When F8ReSn (space group Cmmm) is calculated with r2SCAN, the E_f is -2.38 eV per atom.